Simulation summary

Calculations on monoclinic Ta2NiS2O4 (Cm) with r²SCAN+rVV10 (remark: doubtful: it includes the strain energy of another functional's geometry) yield an enthalpy of mixing ΔH_mix from the P42/mnm end members NiTa2O6 and NiTa2S6 of 132.8 meV atom⁻¹.